Simulation summary

crystal; functional; barrier height for electrons going from In0.5Ga0.5As0.9375Sb0.0625 to In0.5Ga0.5As [eV]; barrier height for holes going from In0.5Ga0.5As0.9375Sb0.0625 to In0.5Ga0.5As [eV]; theoretical band gap Eg of In0.5Ga0.5As0.9375Sb0.0625 [eV]; theoretical band gap Eg of In0.5Ga0.5As [eV]
interface of In0.5Ga0.5As0.9375Sb0.0625 with InxGa1−xAs (x = 0.5), (001) orientation, at the in-plane lattice constant of InP; HSE06+SOC; 0.00222; 0.0872; 0.562; 0.652